Calculated properties

At the RPBE ΔSCF on r2SCAN+rVV10 geometries level, a P atom (bonded to 3 O and C) of intact adsorbed BuPO3H2 on Ru(0001) surface with a 1/4 ML p(2×2) oxygen adlayer in hcp hollow sites (adsorbed at a surface density of 0.57 × 10¹⁴ per cm²) (remark: not checked against measurements) shows a core-level P 2p3/2 binding-energy shift (relative to P bonded to 3 O and C in gaseous BuPO3H2, after adding the adsorbate-free surface's work function) of -0.68 eV.